Relaxed structures from a DFT study of Si substituting for Al at the metastable form of the coincidence interface of Al-terminated θ-CuAl2(001) with N-terminated WC-type TaN(0001)

They can include metastable forms and reference structures, such as a clean host or a free molecule. Learned potentials proposed many of the starting structures, and made any amorphous part.

A periodic cell (Al69Cu35N60SiTa45), relaxed in r2SCAN with the first 48 atoms held:
210
Lattice="6.0007 6.0007 0 -12.0015 6.0007 0 1.5466 -1.2578 23.6513" pbc="T T T"
Al -7.892 7.924 0.047
Al -6.105 5.568 0.12
Cu -2.652 1.959 0.206
Cu -4.352 3.866 0.343
Cu -5.018 10.538 0.312
Cu 1.978 3.51 0.372
Ta -8.828 6.54 19.531
Ta 0.406 1.334 19.592
Ta -2.414 2.139 19.618
Ta -5.202 2.934 19.637
Ta 2.379 3.336 19.554
Ta -8.042 3.743 19.617
Ta -0.398 4.147 19.63
Ta 4.409 5.306 19.619
Ta -6.038 5.78 19.596
Ta 1.585 6.112 19.632
Ta -4.007 7.711 19.58
Ta -6.847 8.548 19.637
Ta -4.772 10.523 19.595
Ta -3.206 4.921 19.688
Ta -1.187 6.921 19.667
N 3.502 2.132 20.94
N -4.922 4.561 20.943
N -5.625 7.399 20.919
N 1.612 0.13 20.959
N -1.195 0.928 21.035
N -3.982 1.686 20.997
N 0.813 2.938 20.982
N -1.954 3.702 20.976
N 5.672 4.163 21.024
N 2.797 4.888 21.023
N -7.68 5.395 20.961
N 0.007 5.747 20.972
N -2.795 6.582 20.977
N -3.623 9.255 21.001
N -0.79 8.56 21.191
Al 0.096 -0.261 22.008
Al -0.747 2.615 22.022
Al -6.528 4.344 21.976
Al 3.145 6.457 22.017
Al -2.45 8.074 22.05
Al -5.279 8.895 21.996
Al 3.174 0.556 22.096
Al 2.391 3.307 22.133
Cu -4.434 6.116 22.146
Al 0.831 8.003 22.429
Cu -2.296 4.646 22.769
Al 0.194 5.395 22.819
Cu -0.27 2.614 0.232
Cu 0.597 7.698 0.617
Cu 4.343 4.4 0.689
Cu -1.967 4.699 0.663
Cu -8.522 5.183 0.699
Cu -5.382 7.989 0.735
Al -10.361 6.836 1.006
Al 2.31 5.929 1.396
Al -3.26 8.951 1.644
Al -3.899 6.057 1.705
Al -1.055 0.72 1.76
Al 0.147 4.313 2.11
Al -1.284 6.98 2.065
Al -3.072 2.759 2.33
Al -5.896 3.81 2.265
Al -7.147 6.748 2.302
Al -8.866 8.762 2.394
Al -5.955 9.906 2.418
Cu 0.824 1.969 2.997
Cu -8.072 4.617 3.107
Cu -2.113 4.877 3.131
Cu 3.924 4.886 3.182
Cu 0.88 7.594 3.166
Cu -5.063 7.724 3.187
Al -9.215 6.724 4.2
Al -1.153 2.776 4.355
Al 5.928 5.819 4.374
Al -3.074 6.832 4.413
Al 2.942 6.815 4.438
Al -4.127 9.825 4.385
Al -4.199 3.793 4.501
Al 1.805 3.919 4.493
Al -6.044 5.674 4.492
Al -7.228 8.678 4.534
Al -1.145 8.683 4.489
Al -0.095 5.738 4.565
Cu 0.86 1.795 5.523
Cu -8.161 4.805 5.511
Cu -2.146 4.79 5.539
Cu 3.906 4.808 5.64
Cu -5.112 7.817 5.566
Cu 0.894 7.74 5.7
Al -10.187 5.832 6.631
Al 2.899 2.678 6.665
Al -3 2.769 6.7
Al -4.192 5.724 6.699
Al -1.068 0.857 6.785
Al -0.113 3.708 6.795
Al -6.187 3.832 6.777
Al -7.16 6.836 6.77
Al -1.207 6.793 6.83
Al -3.108 8.783 6.757
Al -6.214 9.822 6.823
Al 1.961 5.633 6.869
Cu -2.099 4.723 8.004
Cu -8.282 4.826 7.96
Cu -5.105 7.845 7.998
Al 1.016 7.797 8.248
Cu -4.364 4.093 8.702
Al -4.933 10.691 8.943
Cu -2.221 1.931 8.959
Al 4.268 5.322 8.977
Al -8.943 6.895 9.003
Al 2.193 3.444 9.076
Al -6.176 5.79 9.085
Al -3.334 6.51 9.104
Si 0.323 1.44 9.204
Cu -6.762 3.222 9.199
Cu -7.045 8.771 9.175
Cu -0.271 3.914 9.326
Cu -0.865 6.573 9.322
Cu -3.257 8.977 9.296
Cu 1.792 5.881 9.355
Al 3.983 3.737 11.244
Al -9.213 4.909 11.187
Al 5.944 5.774 11.234
Al -7.224 6.965 11.219
Al -2.264 8.011 11.22
Al -5.198 8.944 11.169
Al 1.959 1.747 11.286
Al -0.899 2.584 11.277
Al -6.345 4.142 11.336
Al 1.171 4.532 11.316
Al -1.579 5.237 11.257
Al 3.136 6.596 11.267
Al 0.478 7.29 11.257
Al -4.425 6.056 11.357
N 1.58 0.123 12.315
N -1.223 0.939 12.323
N 5.598 4.137 12.315
N -7.637 5.326 12.299
N -5.601 7.358 12.287
N -8.41 8.127 12.335
N -3.607 9.328 12.341
N 0.793 2.918 12.372
N -1.955 3.747 12.41
N -4.867 4.579 12.421
N 2.809 4.908 12.362
N 0.002 5.714 12.399
N -2.786 6.513 12.359
N 1.974 7.667 12.401
N -0.782 8.506 12.353
Ta 0.38 1.33 13.81
Ta -2.431 2.147 13.782
Ta -5.192 2.928 13.787
Ta 2.397 3.324 13.821
Ta -8.016 3.724 13.799
Ta -0.404 4.126 13.841
Ta -3.21 4.912 13.791
Ta 4.389 5.334 13.808
Ta -6.025 5.742 13.811
Ta 1.596 6.12 13.837
Ta -8.817 6.526 13.791
Ta -1.202 6.922 13.833
Ta -4.005 7.737 13.798
Ta -6.806 8.537 13.792
Ta -4.812 10.531 13.791
N 1.584 0.128 15.231
N -1.22 0.936 15.244
N 3.594 2.13 15.232
N 5.591 4.133 15.235
N -4.815 4.535 15.242
N -7.62 5.327 15.236
N -5.61 7.341 15.238
N -3.611 9.332 15.235
N -4.014 1.735 15.251
N 0.788 2.926 15.254
N -2.018 3.734 15.254
N 2.797 4.931 15.255
N -0.015 5.737 15.277
N -2.813 6.527 15.253
N -0.807 8.534 15.251
Ta 0.386 1.328 16.697
Ta -2.412 2.132 16.711
Ta -5.211 2.932 16.717
Ta 2.392 3.331 16.695
Ta -8.004 3.724 16.703
Ta -0.413 4.132 16.724
Ta -3.211 4.93 16.725
Ta 4.395 5.332 16.706
Ta -6.008 5.731 16.701
Ta 1.592 6.134 16.723
Ta -8.81 6.527 16.679
Ta -1.207 6.931 16.73
Ta -4.005 7.724 16.7
Ta -6.807 8.532 16.698
Ta -4.808 10.527 16.694
N 1.579 0.132 18.108
N -1.212 0.93 18.132
N 3.588 2.139 18.105
N 0.784 2.929 18.121
N 5.593 4.133 18.135
N 2.8 4.937 18.133
N -7.616 5.332 18.118
N -5.625 7.347 18.119
N -3.607 9.329 18.123
N -4.014 1.739 18.154
N -2.019 3.736 18.16
N -4.814 4.536 18.159
N -0.012 5.74 18.158
N -2.802 6.517 18.159
N -0.809 8.539 18.156

A periodic cell (Al69Cu35N60SiTa45), relaxed in r2SCAN with the first 48 atoms held:
210
Lattice="6.0007 6.0007 0 -12.0015 6.0007 0 1.5466 -1.2578 23.6513" pbc="T T T"
Al -7.892 7.924 0.047
Al -6.105 5.568 0.12
Cu -2.652 1.959 0.206
Cu -4.352 3.866 0.343
Cu -5.018 10.538 0.312
Cu 1.978 3.51 0.372
Ta -8.828 6.54 19.531
Ta 0.406 1.334 19.592
Ta -2.414 2.139 19.618
Ta -5.202 2.934 19.637
Ta 2.379 3.336 19.554
Ta -8.042 3.743 19.617
Ta -0.398 4.147 19.63
Ta 4.409 5.306 19.619
Ta -6.038 5.78 19.596
Ta 1.585 6.112 19.632
Ta -4.007 7.711 19.58
Ta -6.847 8.548 19.637
Ta -4.772 10.523 19.595
Ta -3.206 4.921 19.688
Ta -1.187 6.921 19.667
N 3.502 2.132 20.94
N -4.922 4.561 20.943
N -5.625 7.399 20.919
N 1.612 0.13 20.959
N -1.195 0.928 21.035
N -3.982 1.686 20.997
N 0.813 2.938 20.982
N -1.954 3.702 20.976
N 5.672 4.163 21.024
N 2.797 4.888 21.023
N -7.68 5.395 20.961
N 0.007 5.747 20.972
N -2.795 6.582 20.977
N -3.623 9.255 21.001
N -0.79 8.56 21.191
Al 0.096 -0.261 22.008
Al -0.747 2.615 22.022
Al -6.528 4.344 21.976
Al 3.145 6.457 22.017
Al -2.45 8.074 22.05
Al -5.279 8.895 21.996
Al 3.174 0.556 22.096
Al 2.391 3.307 22.133
Cu -4.434 6.116 22.146
Al 0.831 8.003 22.429
Cu -2.296 4.646 22.769
Al 0.194 5.395 22.819
Cu -0.269 2.612 0.239
Cu 0.582 7.71 0.612
Cu 4.34 4.404 0.687
Cu -1.975 4.702 0.668
Cu -8.516 5.181 0.714
Cu -5.377 8.002 0.733
Al -10.363 6.835 1.021
Al 2.291 5.936 1.396
Al -3.911 6.062 1.71
Al -3.265 8.968 1.689
Al -1.062 0.727 1.762
Al 0.142 4.308 2.12
Al -1.292 6.982 2.06
Al -3.078 2.774 2.329
Al -5.937 3.848 2.263
Al -7.149 6.756 2.304
Al -8.88 8.769 2.397
Al -5.957 9.928 2.422
Cu 0.811 1.969 3.017
Cu -2.123 4.889 3.137
Cu -8.097 4.661 3.157
Cu 3.914 4.903 3.171
Cu 0.852 7.647 3.16
Cu -5.069 7.741 3.189
Al -9.227 6.768 4.253
Al -1.164 2.79 4.378
Al 5.93 5.833 4.385
Al 2.907 6.833 4.417
Al -3.078 6.855 4.416
Al -4.142 9.846 4.411
Al -4.217 3.827 4.49
Al 1.78 3.933 4.496
Al -6.068 5.707 4.52
Al -7.229 8.686 4.511
Al -1.168 8.723 4.504
Al -0.11 5.772 4.554
Cu -2.151 4.815 5.544
Cu 0.845 1.809 5.569
Cu 3.895 4.834 5.614
Cu -8.193 4.856 5.571
Cu -5.113 7.833 5.573
Cu 0.868 7.769 5.692
Al -1.187 0.877 6.72
Al 2.91 2.73 6.657
Al -3.053 2.823 6.692
Al -4.198 5.746 6.703
Al -10.229 5.881 6.745
Al -0.114 3.721 6.824
Al -6.196 3.866 6.794
Al -1.226 6.824 6.831
Al -7.168 6.893 6.816
Al -3.135 8.835 6.789
Al -6.24 9.812 6.791
Al 1.944 5.661 6.857
Cu -2.095 4.744 8.011
Cu -8.284 4.885 8.018
Cu -5.118 7.878 8.025
Al 1.004 7.812 8.246
Cu -4.349 4.098 8.719
Cu -2.253 1.986 8.939
Al 0.342 1.421 8.994
Al 4.244 5.345 8.972
Al -5.015 10.572 8.965
Al 2.252 3.429 9.094
Al -6.15 5.8 9.098
Al -3.335 6.526 9.106
Cu -7.169 8.682 9.126
Cu -6.764 3.238 9.197
Si -8.931 6.814 9.162
Cu -0.239 3.947 9.323
Cu 1.774 5.891 9.348
Cu -0.872 6.595 9.324
Cu -3.24 8.985 9.311
Al 3.984 3.737 11.243
Al -9.219 4.891 11.184
Al 5.941 5.773 11.223
Al -7.216 6.951 11.227
Al -2.256 8.003 11.224
Al -5.193 8.931 11.177
Al 1.938 1.739 11.275
Al -0.895 2.576 11.252
Al -6.343 4.138 11.336
Al 1.178 4.523 11.313
Al -1.567 5.232 11.255
Al 3.139 6.591 11.258
Al 0.485 7.283 11.258
Al -4.421 6.049 11.359
N -1.222 0.935 12.324
N -7.639 5.318 12.294
N -10.417 6.112 12.31
N -5.599 7.353 12.291
N -8.411 8.116 12.32
N -3.606 9.32 12.347
N -6.403 10.129 12.308
N 0.794 2.912 12.373
N -1.95 3.742 12.403
N -4.865 4.574 12.422
N 2.809 4.904 12.362
N 0.006 5.709 12.399
N -2.784 6.507 12.358
N 1.977 7.661 12.4
N -0.779 8.502 12.354
Ta 0.381 1.325 13.808
Ta -2.428 2.143 13.778
Ta -5.189 2.924 13.787
Ta 2.398 3.317 13.817
Ta -0.402 4.12 13.838
Ta -3.207 4.907 13.789
Ta 4.39 5.33 13.806
Ta -6.023 5.738 13.811
Ta 1.598 6.115 13.835
Ta -8.817 6.52 13.787
Ta -1.2 6.917 13.833
Ta -4.002 7.731 13.801
Ta -6.806 8.531 13.79
Ta -2.014 9.72 13.8
Ta -4.812 10.526 13.789
N 1.586 0.123 15.229
N -1.219 0.932 15.242
N -4.012 1.732 15.25
N 3.594 2.125 15.229
N 5.591 4.129 15.233
N -4.814 4.532 15.242
N -7.619 5.323 15.235
N -5.609 7.337 15.238
N -3.61 9.328 15.235
N 0.79 2.922 15.252
N -2.016 3.73 15.252
N 2.798 4.926 15.253
N -0.013 5.733 15.276
N -2.811 6.523 15.253
N -0.806 8.53 15.251
Ta 0.386 1.325 16.695
Ta -2.411 2.129 16.71
Ta -5.209 2.93 16.717
Ta 2.393 3.328 16.694
Ta -8.003 3.721 16.703
Ta -0.412 4.129 16.722
Ta -3.21 4.927 16.724
Ta 4.396 5.33 16.706
Ta -6.008 5.728 16.701
Ta 1.593 6.132 16.722
Ta -8.81 6.524 16.677
Ta -1.206 6.928 16.73
Ta -4.005 7.721 16.7
Ta -6.807 8.53 16.697
Ta -4.808 10.524 16.693
N 1.58 0.131 18.108
N -1.212 0.929 18.131
N 3.588 2.137 18.105
N 0.785 2.928 18.12
N 5.593 4.131 18.134
N 2.8 4.936 18.132
N -7.616 5.331 18.118
N -5.625 7.345 18.119
N -3.606 9.328 18.123
N -4.014 1.738 18.153
N -2.019 3.735 18.16
N -4.813 4.535 18.158
N -0.011 5.738 18.158
N -2.802 6.516 18.159
N -0.808 8.537 18.156

A periodic cell (Al69Cu35N60SiTa45), relaxed in r2SCAN with the first 48 atoms held:
210
Lattice="6.0007 6.0007 0 -12.0015 6.0007 0 1.5466 -1.2578 23.6513" pbc="T T T"
Al -7.892 7.924 0.047
Al -6.105 5.568 0.12
Cu -2.652 1.959 0.206
Cu -4.352 3.866 0.343
Cu -5.018 10.538 0.312
Cu 1.978 3.51 0.372
Ta -8.828 6.54 19.531
Ta 0.406 1.334 19.592
Ta -2.414 2.139 19.618
Ta -5.202 2.934 19.637
Ta 2.379 3.336 19.554
Ta -8.042 3.743 19.617
Ta -0.398 4.147 19.63
Ta 4.409 5.306 19.619
Ta -6.038 5.78 19.596
Ta 1.585 6.112 19.632
Ta -4.007 7.711 19.58
Ta -6.847 8.548 19.637
Ta -4.772 10.523 19.595
Ta -3.206 4.921 19.688
Ta -1.187 6.921 19.667
N 3.502 2.132 20.94
N -4.922 4.561 20.943
N -5.625 7.399 20.919
N 1.612 0.13 20.959
N -1.195 0.928 21.035
N -3.982 1.686 20.997
N 0.813 2.938 20.982
N -1.954 3.702 20.976
N 5.672 4.163 21.024
N 2.797 4.888 21.023
N -7.68 5.395 20.961
N 0.007 5.747 20.972
N -2.795 6.582 20.977
N -3.623 9.255 21.001
N -0.79 8.56 21.191
Al 0.096 -0.261 22.008
Al -0.747 2.615 22.022
Al -6.528 4.344 21.976
Al 3.145 6.457 22.017
Al -2.45 8.074 22.05
Al -5.279 8.895 21.996
Al 3.174 0.556 22.096
Al 2.391 3.307 22.133
Cu -4.434 6.116 22.146
Al 0.831 8.003 22.429
Cu -2.296 4.646 22.769
Al 0.194 5.395 22.819
Cu -0.269 2.603 0.239
Cu 0.589 7.701 0.614
Cu 4.336 4.398 0.691
Cu -1.967 4.689 0.67
Cu -8.524 5.173 0.7
Cu -5.389 7.985 0.736
Al -10.368 6.833 1.014
Al 2.294 5.924 1.393
Al -3.267 8.94 1.649
Al -3.903 6.05 1.705
Al -1.069 0.713 1.774
Al 0.148 4.282 2.135
Al -1.289 6.955 2.06
Al -3.089 2.746 2.331
Al -5.919 3.807 2.258
Al -7.166 6.737 2.302
Al -8.893 8.748 2.406
Al -5.972 9.892 2.417
Cu 0.805 1.935 3.028
Cu -8.091 4.612 3.118
Cu -2.123 4.858 3.141
Cu 3.907 4.874 3.189
Cu 0.857 7.592 3.164
Cu -5.077 7.706 3.183
Al -9.24 6.717 4.236
Al -1.175 2.755 4.377
Al 5.916 5.788 4.399
Al -3.087 6.817 4.415
Al 2.904 6.792 4.437
Al -4.145 9.805 4.386
Al -4.217 3.784 4.495
Al 1.772 3.883 4.532
Al -6.065 5.66 4.494
Al -7.248 8.656 4.53
Al -1.166 8.671 4.488
Al -0.107 5.725 4.565
Cu -8.187 4.799 5.522
Cu 0.824 1.768 5.572
Cu -2.153 4.779 5.552
Cu -5.132 7.794 5.562
Cu 3.875 4.78 5.651
Cu 0.866 7.724 5.701
Al -1.209 0.851 6.715
Al 2.887 2.646 6.693
Al -3.065 2.798 6.703
Al -4.205 5.712 6.7
Al -10.214 5.827 6.703
Al -0.139 3.675 6.845
Al -6.191 3.818 6.777
Al -7.167 6.825 6.776
Al -1.23 6.785 6.827
Al -3.14 8.786 6.752
Al -6.214 9.801 6.802
Al 1.924 5.605 6.892
Cu -2.101 4.721 8.031
Cu -8.258 4.803 7.963
Cu -5.116 7.839 8
Al 1 7.774 8.248
Cu -4.354 4.062 8.709
Al 0.328 1.451 8.975
Cu -2.258 1.994 8.961
Al 4.269 5.361 8.977
Al -8.89 6.88 9.006
Al -4.952 10.613 8.956
Al 2.258 3.464 9.121
Al -6.159 5.77 9.09
Al -3.366 6.496 9.107
Cu -6.742 3.224 9.21
Cu -7.052 8.79 9.17
Cu -0.908 6.615 9.318
Cu -3.227 8.954 9.285
Cu -0.223 4 9.36
Cu 1.747 5.867 9.398
Al -0.905 2.583 11.237
Al 3.991 3.735 11.242
Al -9.209 4.906 11.179
Al -1.576 5.239 11.242
Al 5.95 5.781 11.217
Al 3.146 6.614 11.246
Al -7.218 6.962 11.218
Al 0.486 7.298 11.238
Al -2.256 8.007 11.218
Al -5.194 8.941 11.169
Al 1.964 1.74 11.257
Al -6.342 4.142 11.34
Si 1.18 4.532 11.298
Al -4.424 6.056 11.363
N 1.581 0.132 12.318
N -1.217 0.942 12.324
N 3.59 2.129 12.331
N 0.816 2.976 12.328
N 5.593 4.145 12.314
N 2.755 4.895 12.328
N -7.634 5.324 12.303
N -5.599 7.359 12.292
N -3.606 9.329 12.34
N -1.94 3.749 12.399
N -4.863 4.578 12.423
N 0.059 5.665 12.356
N -2.773 6.51 12.358
N 1.977 7.66 12.396
N -0.776 8.497 12.355
Ta 0.384 1.334 13.804
Ta -2.424 2.147 13.775
Ta -5.188 2.926 13.785
Ta 2.402 3.322 13.825
Ta -8.013 3.724 13.799
Ta -0.401 4.124 13.841
Ta -3.203 4.912 13.787
Ta 4.39 5.338 13.804
Ta -6.021 5.742 13.812
Ta 1.602 6.122 13.839
Ta -8.816 6.527 13.789
Ta -1.197 6.921 13.833
Ta -4 7.737 13.798
Ta -6.804 8.539 13.791
Ta -4.812 10.535 13.787
N 1.584 0.13 15.227
N -1.214 0.935 15.236
N -4.009 1.736 15.247
N 3.597 2.13 15.23
N -2.015 3.733 15.249
N 5.592 4.137 15.231
N -4.811 4.535 15.24
N -7.618 5.327 15.234
N -2.808 6.528 15.249
N -5.607 7.342 15.236
N -0.805 8.532 15.248
N -3.61 9.333 15.232
N 0.791 2.926 15.252
N 2.8 4.931 15.254
N -0.01 5.736 15.274
Ta 0.388 1.329 16.695
Ta -2.41 2.132 16.71
Ta -5.208 2.932 16.717
Ta 2.394 3.331 16.696
Ta -8.003 3.724 16.703
Ta -0.411 4.132 16.723
Ta -3.209 4.93 16.724
Ta 4.396 5.333 16.705
Ta -6.006 5.731 16.701
Ta 1.594 6.134 16.723
Ta -8.809 6.527 16.678
Ta -1.205 6.931 16.73
Ta -4.004 7.725 16.699
Ta -6.805 8.533 16.697
Ta -4.807 10.527 16.692
N 1.58 0.133 18.107
N -1.211 0.93 18.13
N 3.589 2.139 18.104
N 0.785 2.929 18.12
N 5.593 4.133 18.133
N 2.801 4.938 18.132
N -7.615 5.333 18.117
N -5.624 7.347 18.118
N -3.606 9.329 18.122
N -4.013 1.74 18.152
N -2.018 3.736 18.158
N -4.813 4.536 18.157
N -0.011 5.74 18.157
N -2.801 6.517 18.158
N -0.808 8.538 18.154

A slab (Al69Cu35N60SiTa45), relaxed in r2SCAN with the first 48 atoms held:
210
Lattice="6.0007 6.0007 0 -12.0015 6.0007 0 0 0 35.68" pbc="T T F"
Ta 0.406 1.334 13.439
Ta 2.379 3.336 13.401
Ta -6.038 5.78 13.444
Ta -8.828 6.54 13.379
Ta -4.007 7.711 13.428
Ta -4.772 10.523 13.443
Ta -2.414 2.139 13.466
Ta -5.202 2.934 13.484
Ta -0.398 4.147 13.478
Ta -3.206 4.921 13.535
Ta 4.409 5.306 13.467
Ta 1.585 6.112 13.48
Ta -1.187 6.921 13.515
Ta -6.847 8.548 13.485
Ta -2.041 9.744 13.464
N 0.813 2.938 14.83
N -1.954 3.702 14.824
N -4.922 4.561 14.791
N -7.68 5.395 14.809
N 0.007 5.747 14.82
N -10.389 6.131 14.807
N -2.795 6.582 14.825
N -5.625 7.399 14.766
N 2.019 7.687 14.844
N -8.499 8.133 14.788
N -3.623 9.255 14.849
N -1.195 0.928 14.883
N 2.797 4.888 14.87
N -6.329 10.164 14.871
N -0.79 8.56 15.039
Al -6.528 4.344 15.823
Al -5.279 8.895 15.844
Al -0.747 2.615 15.869
Al 3.145 6.457 15.865
Al -8.827 6.557 15.943
Al -2.45 8.074 15.897
Al -5.905 11.74 15.856
Al 2.391 3.307 15.981
Cu -4.434 6.116 15.994
Al 0.831 8.003 16.276
Cu -2.296 4.646 16.617
Al 0.194 5.395 16.667
Al -6.345 6.666 17.546
Al -4.558 4.31 17.619
Cu -1.106 0.701 17.705
Cu -2.805 2.608 17.842
Cu -3.472 9.281 17.811
Cu -8.476 8.254 17.87
N -1.285 1.008 6.515
N 0.716 3.008 6.51
N -2.081 3.806 6.535
N -4.876 4.602 6.535
N 2.718 5.011 6.513
N -7.678 5.402 6.508
N -0.08 5.806 6.534
N -10.484 6.207 6.499
N -2.877 6.602 6.536
N -5.68 7.405 6.513
N 1.92 7.806 6.534
N -8.482 8.209 6.498
N -0.877 8.601 6.533
N -3.679 9.405 6.512
N -6.485 10.209 6.506
Ta 0.368 1.355 7.565
Ta -2.43 2.154 7.592
Ta -5.227 2.951 7.6
Ta 2.369 3.357 7.561
Ta -0.429 4.154 7.59
Ta -3.226 4.952 7.605
Ta 4.369 5.357 7.573
Ta -6.029 5.753 7.578
Ta 1.571 6.155 7.591
Ta -8.831 6.555 7.553
Ta -1.226 6.951 7.603
Ta -4.029 7.754 7.579
Ta -6.83 8.556 7.566
Ta -2.028 9.753 7.578
Ta -4.831 10.555 7.564
N -1.212 0.933 9.141
N 0.786 2.936 9.135
N 2.791 4.938 9.14
N -7.603 5.325 9.136
N -10.412 6.129 9.125
N -5.606 7.33 9.14
N -8.407 8.135 9.125
N -3.603 9.326 9.14
N -6.409 10.132 9.134
N -2.01 3.733 9.162
N -4.803 4.528 9.163
N -0.008 5.734 9.162
N -2.801 6.525 9.165
N 1.991 7.733 9.161
N -0.803 8.526 9.162
Ta 0.388 1.331 10.542
Ta 2.391 3.334 10.535
Ta -8.81 6.53 10.525
Ta -6.809 8.534 10.547
Ta -4.809 10.529 10.542
Ta -2.409 2.132 10.571
Ta -5.207 2.931 10.581
Ta -0.41 4.133 10.568
Ta -3.208 4.929 10.588
Ta 4.394 5.333 10.555
Ta -6.007 5.731 10.555
Ta 1.593 6.134 10.57
Ta -1.205 6.93 10.585
Ta -4.005 7.725 10.554
Ta -2.004 9.727 10.557
N -1.211 0.93 11.993
N 0.785 2.931 11.978
N -2.016 3.737 12.025
N -4.814 4.538 12.026
N 2.799 4.939 11.992
N -7.615 5.332 11.98
N -0.01 5.741 12.019
N -10.423 6.135 11.968
N -2.799 6.519 12.026
N -5.626 7.349 11.982
N 1.987 7.739 12.019
N -8.414 8.142 11.964
N -0.809 8.538 12.023
N -3.607 9.33 11.986
N -6.409 10.135 11.997
Cu 1.283 1.319 17.718
Cu -0.42 3.434 18.15
Cu 2.142 6.442 18.113
Cu -6.974 3.911 18.21
Cu -3.823 6.733 18.236
Cu -6.107 9.149 18.198
Al -8.825 5.567 18.489
Al 3.852 4.659 18.937
Al -2.372 4.795 19.212
Al -1.724 7.7 19.206
Al -5.534 11.468 19.329
Al 0.252 5.698 19.531
Al 1.694 3.02 19.597
Al -1.607 1.502 19.808
Al -4.393 2.562 19.762
Al -5.595 5.474 19.808
Al -7.326 7.495 19.899
Al -4.416 8.618 19.925
Cu -9.609 6.682 20.501
Cu -0.589 3.606 20.588
Cu -6.541 3.37 20.676
Cu 2.378 6.333 20.66
Cu -3.533 6.448 20.72
Cu -6.527 9.594 20.755
Al 0.372 1.476 21.727
Al -7.616 5.447 21.756
Al 4.414 5.517 21.9
Al -1.535 5.567 21.892
Al -2.561 8.518 21.925
Al -4.468 10.504 21.884
Al -2.72 2.508 21.986
Al -4.526 4.405 22.014
Al 1.415 4.457 22.011
Al -5.687 7.41 22.047
Al 0.384 7.417 22.008
Al -8.631 8.608 22.03
Cu -0.657 3.517 22.983
Cu -6.58 3.515 23.136
Cu -9.527 6.493 23.055
Cu -3.574 6.495 23.125
Cu 2.39 6.425 23.228
Cu -6.614 9.555 23.303
Al -5.664 11.716 23.961
Al 1.272 2.408 24.068
Al -1.591 1.561 24.188
Al -8.55 4.519 24.185
Al -2.644 4.45 24.219
Al -4.515 8.572 24.171
Al -4.634 2.537 24.348
Al 0.266 5.523 24.313
Al -5.613 5.574 24.338
Al -1.573 7.52 24.313
Al 3.198 4.256 24.364
Al -7.56 7.484 24.422
Cu -0.565 3.478 25.458
Cu -3.553 6.526 25.575
Cu -6.647 3.522 25.656
Al 2.473 6.454 25.759
Al -9.694 6.292 25.896
Al -6.481 10.14 25.931
Cu -0.059 0.925 26.077
Cu -2.862 2.816 26.138
Cu -5.629 7.784 26.338
Cu 1.679 2.747 26.408
Al -3.308 9.222 26.417
Al -7.209 5.726 26.666
Al -4.653 4.534 26.795
Al -1.92 5.056 26.916
Cu 0.629 5.124 26.921
Cu -1.567 7.52 26.865
Cu 3.236 4.552 26.96
Cu 0.922 7.898 27.069
Al -8.051 8.252 27.284
Al -0.694 2.736 27.835
Al -3.774 6.946 28.054
Al 4.989 5.751 28.178
Si -9.151 4.929 28.287
Al -0.94 9.43 28.315
Al -10.678 6.985 28.424
Al -5.329 9.534 28.394
Al -3.263 2.859 28.642
Al 2.295 6.201 28.617
Al 1.711 3.608 28.818
Al -0.452 6.459 28.843
Al -6.374 7.171 28.962
Al -5.093 4.97 29.521
Al -2.497 5.156 29.718
